[r2SCAN+rVV10] Bi2Mg10Te7(2 0 -1) slab (space group C2): surface energy per unit area = 0.50 J/m2